Compound & Space group & Case & Method & Remark & Result \\
\hline
gaseous HfCl3(SH) & - & - & PBE0-D3(BJ) & - & d(Hf-Cl), centre to ligand 2.308 angstrom; d(Hf-S), centre to ligand 2.399 angstrom; q$_{IAO}$ of the central Hf 1.18 e; net Bader charge on the Hf center 2.37 e \\
bare Ru(0001) & - & bis(ethylcyclopentadienyl)ruthenium adsorbed on a full inhibitor layer of 1,3-dimethylimidazol-2-ylidene (bound by IMe → C5H7N2* + ½ H2; 3.8 per nm²), 1.57 nm² cell & optB88-vdW//r2SCAN+rVV10 & not checked against measurements & energy of molecular adsorption, with negative values meaning bound -0.83 eV \\
gaseous Ni(NH3) & - & name: amminenickel & binary-encounter-Bethe (BEB) theory on Hartree-Fock orbitals with an ωB97M-V threshold & not checked against measurements; its ionization threshold is unsure; Hartree-Fock's electronic state may differ from DFT's; a ground state's spin is unsure; spin-contaminated & electron-impact TICS at 50 eV 7.20 Å²; electron-impact TICS at 70 eV 7.40 Å²; electron-impact TICS at 100 eV 7.23 Å²; electron-impact TICS at 200 eV 6.13 Å²; electron-impact TICS at 500 eV 4.02 Å²; electron-impact TICS at 1000 eV 2.59 Å² \\
tetragonal PbTiO$_{3}$(001) thin film (space group P4mm) with vanadium (001) top and bottom electrodes shorted together & - & 16 cation planes thick, ending in TiO2 below and PbO above, bcc V strained to fit the film, abrupt single-domain model & spin-polarized r2SCAN+rVV10 on geometries relaxed without spin & not checked against measurements; the electrode is strained by up to 7.9% & net energy change on reversing the polarization from down to up -0.19 J m⁻² \\
octahedral-to-trigonal-bipyramidal conversion of singlet [Hf(OH)$_{5}$(H$_{2}$O)]⁻ into singlet [Hf(OH)$_{5}$]⁻ in water & - & balanced with H2O(l) & PBE0-D3(BJ)/SMD//B3LYP-D4 with no outer waters & not checked against measurements & ΔG°(25 °C) -1.5 kJ/mol \\
amorphous In-Ga-Zn oxide (In:Ga:Zn = 1:4:1) & - & O atom (neighbours Ga at 1.86 Å (which has 5 O), Ga at 1.96 Å (5 O), Zn at 2.00 Å (5 O); 2.21 Å from the defect) at an O vacancy holding one H (charge 0; as H on metal; the missing O was bonded to 2 Ga; nearest metals Ga at 1.8 Å, Ga at 2.5 Å, Zn at 2.7 Å, Ga at 2.8 Å and Zn at 3.0 Å) & LAK on r2SCAN geometries & a learned potential made the glass; this form is never the stable one in HSE06 & l = 0 component of the spin population in the atom's PAW augmentation sphere 0.009 electrons; on-site p spin magnetisation within the PAW radius 0.124 electrons \\
polar orthorhombic (Pca21) ZrO2 with Sc on 18.8% of the cation sites and compensating vacancies on 4.69% of the O sites & - & stress-free, one quasi-random Zr26Sc6O61 cell, uniform polarization reversal with oxygen crossing the cation planes, through Pbcm & HSE06 on r2SCAN+rVV10 geometries & not checked against measurements; a more distorted form of the stress-free polar phase is lower & ferroelectric switching barrier 161.3 meV per formula unit \\
low-density non-crystalline InGaZnO$_{4}$ (mass density 5.53 g/cm³) & - & O atom (neighbours Ga at 1.91 Å (which has 4 O), Zn at 1.99 Å (4 O), Zn at 1.99 Å (4 O), Zn at 2.07 Å (4 O); 2.94 Å from the defect) at an O vacancy (charge +1; the missing O was bonded to 1 In, 1 Ga and 1 Zn; nearest metals Ga at 1.7 Å, Zn at 1.9 Å, In at 2.3 Å, Ga at 2.8 Å and Ga at 3.3 Å) & HSE06 on r2SCAN geometries & not checked against measurements; a learned potential made the glass; this form is never the stable one in HSE06 & isotropic component of the ¹⁷O hyperfine tensor -39.9 MHz; ¹⁷O hyperfine tensor eigenvalue closest to zero -29.6 MHz; oxygen-17 principal hyperfine parameter A of intermediate magnitude -29.7 MHz; ¹⁷O hyperfine tensor eigenvalue of greatest magnitude -60.4 MHz \\
zinc-blende InAs & F-43m & Ca on In's site, with the pure elements as reservoirs & rev-vdW-DF2 with HSE06 band edges & not checked against measurements & E$_{form}$ (E$_{F}$ at midgap) -0.15 eV; most stable charge state with the Fermi level at midgap -1 e \\
clean (10$\bar{1}$0) surface of GaN & - & reaction AsH3(g) → AsH2* + H* (dissociative adsorption; AsH2 goes to the Ga atom and H to the N atom) at two bonded surface atoms (bare Ga and bare N), 1.32 nm² supercell & HSE06-D3(BJ)//r2SCAN+rVV10 & r2SCAN+rVV10 missed its lab check on barriers; a higher saddle may lie on the way & surface reaction barrier from the adsorbed reactant, E$_{act}$ 0.78 eV; transition state energy with respect to the isolated reactants -0.23 eV; reverse barrier 2.52 eV \\
antiparallel ZrSe$_{2}$ bilayer at the midpoint of the sliding path from AbC AcB to AbC BaC & - & biaxial strain of +4%, stacking sequence read from the bottom up, capital letters denote anions & optB86b-vdW & not checked against measurements; sensitive to the choice of valence shells & E$_{tot}$ − E$_{tot}$(AbC AcB stacking) 14.29 meV per unit cell; distance from the top atomic plane of the lower layer to the bottom atomic plane of the upper layer 3.168 angstrom \\
MoO$_{2}$Br$_{2}$(ads) → MoOBr$_{2}$(ads) + O(ads) on Mo(110) at a H precoverage of 5.3 nm⁻² & - & supercell area of 1.12 nm² & harmonic transition-state theory on RPBE//rev-vdW-DF2 & the barrier may be too high, as the path starts above the reactants' lowest state; may be too fast, as any rise to the separated fragments isn't counted & log₁₀ of the reaction probability per gas-surface collision at 300 °C, without blocking by the layer 0.0 \\
gas-phase dissociative electron attachment e⁻ + MoMe → Mo + CH3⁻ & - & - & ωB97M-V//ωB97X-D3(BJ) & not checked against measurements & thermodynamic threshold (T = 0 K) 2.02 eV \\
atomic O adsorbed on Rh(111) precovered with 6.0 CH3C per nm² & - & 1.01 nm² cell & r2SCAN+rVV10//rev-vdW-DF2 & the same calculation in rev-vdW-DF2 missed its lab check on clean surfaces; the slab's lower magnetic state isn't used & formation energy relative to H$_{2}$O(g) and H$_{2}$(g) 0.43 eV; E$_{ads}$ − E$_{ads}$(clean surface), positive if weaker 0.27 eV \\
gas-phase dissociative ionization e⁻ + Ti(NCO)(OMe)3 → Ti(OMe)3 + NCO⁺ + 2 e⁻ & - & - & r2SCAN-D4//ωB97X-D3(BJ) & not checked against measurements & thermodynamic threshold (T = 0 K) 16.25 eV \\
W (110), bare & - & reaction Hf(NMe2)4 → Hf(NMe2)3* + NMe2* (Hf(NMe2)4 = tetrakis(dimethylamido)hafnium), surface cell area 1.13 nm² & r2SCAN+rVV10 & - & Bader atomic charge of the W atom taking part in the reaction, at the transition state 0.35 e; Bader atomic charge of the Hf atom taking part in the reaction, at the transition state 2.04 e; Bader atomic charge of the N atom taking part in the reaction, at the transition state -1.20 e \\
Ta(NH$_{2}$)Br$_{2}$ adsorbed on (10$\bar{1}$1)-oriented ε-TaN terminated by nitrogen atoms & - & - & rev-vdW-DF2 & this method missed its lab check & E$_{form}$ using solid Ta and HBr, NH$_{3}$ and H$_{2}$ gases as references -5.31 eV \\
SnF$_{2}$⁺ formation from gas-phase SnOF$_{2}$ (e⁻ + SnOF$_{2}$ → SnF$_{2}$⁺ + O + 2e⁻) & - & - & ωB97M-V//ωB97X-D3(BJ) & not checked against measurements & thermodynamic threshold (T = 0 K) 12.86 eV \\
slab model of the orthorhombic Pca21 Hf$_{0.5}$Zr$_{0.5}$O$_{2}$ (101) surface (free-standing, 8 cation layers) & - & P ∥ c, alt. Hf/Zr planes, F⁻ ads. on (+) face, O swapped for F on (−) face, 2 each per 37 Å² & r2SCAN+rVV10 & not checked against measurements; it may have no barrier to the lower form; only metastable & interplanar spacing of cation planes 1 and 2, indexed from the surface the polarization points toward 1.694 angstrom; interplanar spacing of cation planes 2 and 3, indexed from the surface the polarization points toward 1.865 angstrom; interplanar spacing of cation planes 3 and 4, indexed from the surface the polarization points toward 1.742 angstrom; interplanar spacing of cation planes 4 and 5, indexed from the surface the polarization points toward 1.774 angstrom; interplanar spacing of cation planes 5 and 6, indexed from the surface the polarization points toward 1.820 angstrom; interplanar spacing of cation planes 6 and 7, indexed from the surface the polarization points toward 2.006 angstrom \\
ionizing electron–Y(OH)$_{2}$ collision producing Y(OH) + OH⁺ + 2e in the gas phase & - & - & B2GP-PLYP-D3(BJ)//ωB97X-D3(BJ) & not checked against measurements & thermodynamic threshold (T = 0 K) 17.88 eV \\
sinoite (Si$_{2}$N$_{2}$O) & - & H$_{\mathrm{i}}$ center, overall spin moment 0 μB when the defect charge is +1, 1 μB when it is 0 & r2SCAN & a lower electronic state was found; one charge is never the lowest (negative U); one vibration describes it poorly; such barriers missed their lab check, and real ones can be far lower & classical h⁺ capture barrier (CCD curve crossing, q$_{initial}$ = 0) 0.15 eV \\
clean TiN(100) slab & - & O atom (bonded to C and Si, and to Ti of the surface) of intact adsorbed SiMe3(OMe), θ = 0.86 nm⁻² & PBEsol ΔSCF on r2SCAN+rVV10 geometries & its lab check passed, but had no case like this; the hole is probably overscreened in this small cell & E$_{B}$(O 1s) (E$_{F}$ = 0, calibrated to one experimental line) 533.98 eV \\
amorphous phase of In-Ga-Zn-O with 3:1:2 cation stoichiometry & - & Ga atom (bonded to 4 O; 3.07 Å from the defect) at an O vacancy holding one H (charge +1; as H on metal; the missing O was bonded to 2 In and 2 Zn; nearest metals Zn at 1.9 Å, In at 2.1 Å, In at 2.9 Å, Zn at 3.1 Å and Ga at 3.1 Å) & HSE06 on r2SCAN geometries & such values missed their lab check; a learned potential made the glass & gallium-71 quadrupolar coupling C_Q 16.2 MHz \\
Au(PH$_{3}$)⁺ formation from gaseous AuCl(PH$_{3}$)⁺ by neutral loss of Cl & - & - & ωB97M-V//ωB97X-D3(BJ) & not checked against measurements & dissociation energy (T = 0 K) 1.44 eV \\
model native oxide of Cu: Cu$_{2}$O(100), bridging OH coverage 5.6 per nm² & - & HfCl4 adsorbed on a full inhibitor layer of bis(dimethylamino)dimethylsilane (bound by SiMe2(NMe2)2 + H* → SiC4H12N* + C2H7N; 1.4 per nm²), surface cell area 1.43 nm² & HSE06-D3(BJ)//r2SCAN+rVV10 & not checked against measurements & energy of molecular adsorption, with negative values meaning bound -1.69 eV \\
Mn-doped m-ZrO$_{2}$ (P21/c), 3.12 cat% Mn, with 1.56% compensating O vacancies & - & zero external stress, random alloy modelled by one Zr$_{31}$MnO$_{63}$ SQS & r2SCAN+rVV10 & - & ECN(Mn) 5.7; mean bond distance of Mn to its bonded neighbours 2.164 angstrom; ECN(Zr) 6.6; mean bond distance of Zr to its bonded neighbours 2.139 angstrom; ECN(O) 3.4; mean bond distance of O to its bonded neighbours 2.140 angstrom \\
single Cu interstitial in amorphous SiOₓ, x = 1.75 & - & charge -1, Fermi level at the gap centre, ⟨lowest-energy site⟩ averaged over the simulation cells & PBEsol on r2SCAN geometries & not checked against measurements; the glass is a bond-switching model & formation energy in the Cu-rich limit (bulk Cu reference) 3.73 eV; solution energy relative to a free copper atom -0.34 eV \\
Nb/1T-HfSe$_{2}$ monolayer with one upper-face Se monovacancy (one Nb atom, no substrate) & - & - & HSE06+rVV10 on r2SCAN+rVV10 geometries & not checked against measurements; may not be converged & penetration barrier from above, relative to the landing site 2.16 eV; penetration barrier from below, relative to the landing site 2.48 eV \\
molecular N$_{2}$ at an interstitial site in a-In-Ga-O (In:Ga atomic ratio 1:5) & - & at a void-edge site hosting molecular N$_{2}$ at q = 0, neither N coordinated to a metal, E$_{F}$ = E$_{C}$, N$_{2}$ gas reference & r2SCAN & a learned potential made the glass; not checked against measurements; without dispersion; one site in one model & E$_{f}$ (q = 0) 0.45 eV \\
beta-Ga$_{2}$O$_{3}$ & - & C$_{\mathrm{O}}$-Li$_{\mathrm{i}}$ associate, lowest formation energy configuration for each q & r2SCAN & not checked against measurements & relaxation volume ΔV$_{rel}$ of the +1 charge state, Fermi energy at the valence band edge 10.9 Å³; relaxation volume for q = +1, E$_{F}$ at the CBM 18.1 Å³; dE_f/dε_∥ ((001) biaxial strain, tension positive, charge state +1, E$_{F}$ = E$_{VBM}$) -362 meV/%; formation energy change per unit tensile strain under [100] uniaxial stress, q = +1, E$_{F}$ at the valence band maximum -174 meV/% \\
hcp Hf & - & DFT-r2SCAN optimised crystal structure & r2SCAN + spin-orbit coupling + Boltzmann transport with a constant mean free path & not checked against measurements & transverse Lorentz-force magnetoresistance Δρ/ρ (mean over three axes, B × MFP = 100 T nm) 0.59 %; transverse Lorentz-force magnetoresistance Δρ/ρ (mean over three axes, B × MFP = 1000 T nm) 22 %; relative resistivity change from orbital motion in a longitudinal magnetic field, averaged over three axes at Bℓ = 100 T nm 0.047 %; relative resistivity change from orbital motion in a longitudinal magnetic field, averaged over three axes at Bℓ = 1000 T nm 1.2 % \\
alpha-quartz SiO$_{2}$ & - & Ag$_{\mathrm{i}}$ center, overall spin moment 0 μB when the defect charge is +1, 1 μB when it is 0 & HISS & one charge is never the lowest (negative U); such values missed their lab check & E$_{em}$ for electron capture at q = +1 (vertical, if radiative) 0.50 eV; E$_{opt}$ (vertical), electron photoionization to the conduction band from charge 0 4.41 eV; vertical optical emission energy, defect to valence band, charge 0 before capture 4.57 eV; Franck-Condon photoionization energy for hole release from charge +1 8.48 eV \\